## the reaction Ru(Me-amd)2(CO)2* → Ru(CH3NC(CH3)NCH2)(Me-amd)(CO)2* + H* on Al-terminated RuAl(100) precovered with 4.3 C2H5 per nm², 1.61 nm² cell, Me-amd: N,N'-dimethylacetamidinate
harmonic transition-state theory on rev-vdW-DF2 results
remark: this method missed its lab check on clean surfaces' barriers; may be too fast, as any rise to the separated fragments isn't counted
log10 of the forward rate constant in s⁻¹ (200 °C): -4.7
log10 of the forward rate constant in s⁻¹ (300 °C): -2.3
log10 of the forward rate constant in s⁻¹ (400 °C): -0.5
log10 of the reaction probability per collision from the gas (300 °C, if the layer doesn't block it): -14.8

## ordered Hf0.5Zr0.5O2 in Pc, No. 7, H–F defect pair (H_i–F_O), on the O site with 1 Hf + 2 Zr neighbours at a mean 2.11 Å, net spin 0 μB at charge +2 and 1 μB at charge +1
HISS results
remark: one charge is never the lowest (negative U); the pair isn't bound at some charges; the host also self-traps holes; such values missed their lab check
emission width at 0 K (hole capture at charge +1): 0.58 eV

## ZrO2 (zirconium oxide) in P4_2/nmc, No. 137, tetragonal structure, in tension along [110], other stresses relaxed
r²SCAN results
remark: not checked against measurements; approximate; only a few wavevectors were tested
true stress at the first instability (an elastic one): 13.8 GPa
engineering tensile strain at the first instability: 3.3 %

## the reaction IrF* → Ir* + F* on Si-terminated IrSi(011) (axes b < a < c) precovered with 5.1 F per nm², 1.57 nm² cell
rev-vdW-DF2 results
remark: the surface itself rearranges
Ir-F distance in the transition state (breaking bond): 2.04 Å
magnitude of the transition state's imaginary frequency (rigid slab): 98 cm-1
net Bader charge on the adsorbate in the transition state: -1.06 e
zero-point correction to the forward barrier: -0.01 eV

## Be-doped InSb (F-43m, 9.0×10²⁰ cm⁻³, 6.25% of In sites substituted), periodic array of neutral dopants, at the undoped r2SCAN+rVV10 lattice, no spin-orbit coupling
TASK on r2SCAN geometries results
remark: not checked against measurements
band velocity relative to the undoped band's (corrected for the array's band folding, at the Fermi surface): 0.97
spectral weight kept by the unfolded band (at the Fermi surface): 97 %
share of the band on Be (at the Fermi surface): 0.7 %
share of the band on the replaced atom before doping (at the Fermi surface): 1.3 %

## 16-formula-unit anatase TiO2 supercell with 1 S substituted for O, stress-free, space group P1, the ideal anatase cell's axes a ≤ b, single domain at 0 K and fixed strain
GGA-PBEsol results
remark: the same calculation in r2SCAN+rVV10 missed its lab check; functionals give different space groups; the cell is polar, so this may be a frozen ferroelectric's response
mean static permittivity: 55.2
static permittivity along a: 52.5
static permittivity along b: 81.0
static permittivity along c: 32.2

## rutile germanium oxide in P4_2/mnm, No. 136, vacancy–Sb defect pair (V_Ge–Sb_Ge), charge -3, atom: O with 1 Ge at 1.77 Å and 1 Sb at 1.86 Å, 1.9 Å from the defect
HSE06 ΔSCF on r2SCAN geometries results
remark: such values missed their lab check
core-level O 1s binding-energy shift (relative to the perfect crystal): -2.13 eV

## AlN (aluminum nitride), vacancy–Ca defect pair (V_N–Ca_Al), charge +1, spin 1/2, about Cs symmetry
PBEsol on HSE06 geometries results
net spin on all the Al atoms: 0.57 electrons
net spin on all the Ca atoms: 0.16 electrons
net spin on all the N atoms: 0.27 electrons